Calculated properties

rhombohedral ordered In₀.₅Ga₀.₅MnO₃ [R3] by r2SCAN+rVV10 → largest spin moment on one atom 4.097 μB
wolframite-type MgMoO₄, substitutional Pb on the Mo site, sublattice concentration 1/4 by r2SCAN → substitution energy 8.91 eV